First-principles data

Zr15WSi16 (Cm)
functional: r²SCAN
calculated density: 5.98 g/cm3
energy above the convex hull of competing phases: 37 meV per atom
E_coh: 6.15 eV per atom
electronic density of states at the Fermi level N(EF): 0.30 per eV per atom